DFT results

tetragonal Sc3Ni2Ag intermetallic (P4/mmm, No. 123) by hybrid DFT (HSE06) (remark: doubtful: it includes the strain energy of another functional's geometry) → formation energy from the elements -0.44 eV atom⁻¹
tetragonal silver fluoride (Ag2F3) (P4/mmm, No. 123) by SCAN (remark: doubtful: it includes the strain energy of another functional's geometry) → formation energy from the elements -1.15 eV atom⁻¹
orthorhombic PdNi2AuIn2 intermetallic (Cmmm, No. 65) by DFT (LDA) (remark: doubtful: it includes the strain energy of another functional's geometry) → formation energy from the elements -0.11 eV atom⁻¹
orthorhombic ZnMg4SeTe4 (Imm2, No. 44) by MS1 (remark: doubtful: it includes the strain energy of another functional's geometry) → formation energy from the elements -0.92 eV atom⁻¹
tetragonal yttrium manganese nickel phosphide (YMnNiP2) (I-4m2, No. 119) by hybrid DFT (HSE06) (remark: doubtful: it includes the strain energy of another functional's geometry) → formation energy from the elements -0.70 eV atom⁻¹
triclinic AlCo2Cu4 intermetallic (P1, No. 1) by DFT-PBEsol → formation energy from the elements -0.03 eV atom⁻¹
trigonal strontium osmium iron oxide (SrOsFeO6) (P-31m, No. 162) by DFT (r2SCAN) (remark: not the ground state; doubtful: it includes the strain energy of another functional's geometry) → formation energy from the elements -1.64 eV atom⁻¹
monoclinic sodium mercury selenide (NaHgSe) (C2/m, No. 12) by hybrid DFT (HSE06) (remark: doubtful: it includes the strain energy of another functional's geometry) → formation energy from the elements -0.67 eV atom⁻¹
tetragonal Ca2MgNi4In3 intermetallic (P-4m2, No. 115) by DFT (r2SCAN) → formation energy from the elements -0.21 eV atom⁻¹
Cr3Al4In4 (Cm) by PET-OMat-S (machine-learned potential) (remark: not the ground state; doubtful: it relaxed to a cell whose proportions differ from the given one's by over 8%) → formation energy from the elements 0.22 eV atom⁻¹
Pt2PdSe6 (P-31c) by DFT (LDA) (remark: doubtful: it includes the strain energy of another functional's geometry) → formation energy from the elements -0.38 eV atom⁻¹
TiMoN2 (P63/mmc) by DFT-PBEsol → formation energy from the elements -1.21 eV atom⁻¹
monoclinic mercury thallium lead bromide (HgTl2PbBr4) (C2/m, No. 12) by SevenNet-l3i5 (machine-learned potential) (remark: doubtful: it relaxed to a cell whose proportions differ from the given one's by over 8%) → formation energy from the elements -0.82 eV atom⁻¹
tetragonal HfFeAl5 intermetallic (P4/mmm, No. 123) by DFT-PBEsol → formation energy from the elements -0.38 eV atom⁻¹
monoclinic platinum vanadium sulfide (PtV2S6) (C2/m, No. 12) by r²SCAN+D3(BJ) → formation energy from the elements -0.84 eV atom⁻¹
K2Pt4SeS5 (Cm) by PET-OMat-S (machine-learned potential) → formation energy from the elements -0.68 eV atom⁻¹
monoclinic scandium zirconium titanium oxide (Sc6ZrTiO2) (Cm, No. 8) by WC (remark: doubtful: it includes the strain energy of another functional's geometry) → formation energy from the elements -1.26 eV atom⁻¹
cubic lanthanum disilicate (Fd-3m, No. 227) by revTPSS (remark: doubtful: it includes the strain energy of another functional's geometry) → formation energy from the elements -2.92 eV atom⁻¹
trigonal cobalt zinc germanide (Co3Zn2Ge) (P-3m1, No. 164) by PET-OMat-S (machine-learned potential) → formation energy from the elements -0.13 eV atom⁻¹
tetragonal BeAg2GeS4 (I-42m, No. 121) by DFT-PBEsol → formation energy from the elements -0.41 eV atom⁻¹
hexagonal Pd3InSn2 intermetallic (P6_3/mmc, No. 194) by hybrid DFT (HSE06) (remark: doubtful: it includes the strain energy of another functional's geometry) → formation energy from the elements -0.59 eV atom⁻¹
orthorhombic ordered CdS0.75Te0.25 (Cmmm, No. 65) by DFT (r2SCAN) → formation energy from the elements -0.58 eV atom⁻¹
C49 TiSi2 (Cmcm) by PET-OMat-S (machine-learned potential) → formation energy from the elements -0.56 eV atom⁻¹; vs lab value: TiSi2 (Fddd): formation enthalpy = -42.9 kcal/mol, or -0.62 eV/atom (298 K)
cubic Pd7Sn intermetallic (Fm-3m, No. 225) by hybrid DFT (HSE06) (remark: doubtful: it includes the strain energy of another functional's geometry) → formation energy from the elements -0.39 eV atom⁻¹